r2SCAN+U predicts that Cs₂LaPuO₆ (Fm3̄m) has a ΔE_hull of 30 meV atom⁻¹ and a ρ_calc of 6.94 g/cm³.
HSE06 gives Tl₂CdCl₂F₂ (I4/mmm) a computed minimum direct band gap of 4.42 eV, a computed band gap with SOC of 3.64 eV and a computed smallest same-k valence-to-conduction gap with SOC of 4.22 eV.
r²SCAN gives Ba3In2Sn4 (C2/m) a R(450 nm) of 56 %, a R(550 nm) of 52 %, a R(633 nm) of 50 % and a R(650 nm) of 50 %.
r²SCAN gives Ti₄PN₃ (P6₃/mmc) an optical absorption per unit volume of a small spherical particle in water between 400 and 700 nm of 25 μm²/μm³ and an optical absorption per unit volume of a small spherical particle in water between 700 and 1350 nm of 3.2 μm²/μm³.
r2SCAN+rVV10 predicts that TaNiSe5 (Cmcm) has a ρλ product along the least favorable axis of 305 ×10⁻¹⁶ Ω m².
r²SCAN predicts that SrMnPoO₆ (P312) has a net magnetization of 0.00 μB/atom.
r²SCAN predicts that Ba6Sr3In (P21/m) has a 5p orbital population per Ba atom (occupied states) of 6.0, a centroid of the occupied Ba 5p PDOS (E_F = 0) of -14.67 eV, a 5s orbital population per In atom (occupied states) of 1.8, a centroid of the occupied In 5s PDOS (E_F = 0) of -4.96 eV, a 5p orbital population per In atom (occupied states) of 3.3 and a centroid of the occupied In 5p PDOS (E_F = 0) of -0.83 eV.
r²SCAN predicts that In₂Sn (R3̄m) has a L* of 94, a redness (a*) of -1, a color parameter b* of -1 and a CIELAB chroma of 1.
r²SCAN predicts that Tl₂PdF₈ (C2/m) has an electric field gradient V_zz at Tl of -17.4 ×10²¹ V/m² and a quadrupole asymmetry parameter for thallium of 0.49.
r²SCAN gives Nb6VMo (I4/mmm) an ε_1 at 633 nm of -3.6 and an ε″(633 nm) of 22.
r²SCAN gives Ca6As2ON (P4/mmm) an electric field gradient V_zz at As of -0.30 ×10²¹ V/m², a quadrupole asymmetry parameter for arsenic of 0.00, a magnitude of C_Q(As) of 2.24 MHz, a highest As NQR frequency of 1.12 MHz, an electric field gradient V_zz at O of -0.01 ×10²¹ V/m² and an electric field gradient V_zz at N of -0.18 ×10²¹ V/m².
HSE06 gives niobium dioxide bromide (Pnma) a computed bandgap energy of 2.72 eV.
r2SCAN+rVV10 predicts that SrCa₃Ni₂ (C2/m) has an E_form of -0.03 eV per atom.
r²SCAN gives YSc₂MgO (P4/mmm) a Fermi-level DOS projected onto Y 4d orbitals (per eV per Y atom) of 0.73, a Fermi-level DOS projected onto Sc 3d orbitals (per eV per Sc atom) of 0.93 and a Fermi-level DOS projected onto O 2p orbitals (per eV per O atom) of 0.027.
HSE06 predicts that In₃ZrSe₆ (P2₁/m) has a computed band gap with SOC of 0.00 eV.
r²SCAN gives La₆Co₂Zn (Immm) a net magnetization of 0.00 μB/atom.